Computed values

Within DFT-r2SCAN, an O atom (bonded to 3 Ga; 3.64 Å from the defect) at interstitial H (charge -1; as a hydroxyl; nearest metals Ga at 2.3 Å, In at 2.8 Å, In at 2.9 Å, In at 3.2 Å and In at 3.3 Å) in InGaZnO4 in the amorphous state (remark: such values missed their lab check; a learned potential made the glass; it may ionize in a larger cell; metals trap two of the electrons, and in HSE06 such forms are almost never as stable as charge +1) is found to have an electric quadrupole coupling constant C_Q of the O-17 nucleus of 3.87 MHz and an electric field gradient asymmetry parameter of 0.27.